Task: estimate the r²SCAN+U result for NiTi2O5 in Cmcm (at T = 600 K).
Answer: median mean free path of heat-carrying phonons 24 nm, median group speed of heat-conducting phonon modes 3.8 km/s and median lifetime of heat-carrying phonons 4.4 ps

Q: What does r²SCAN+U and HSE06 give for BaMo(BO3)2 in P-1?
A: The wavenumber of the highest-lying longitudinal polar phonon is 1427 1/cm.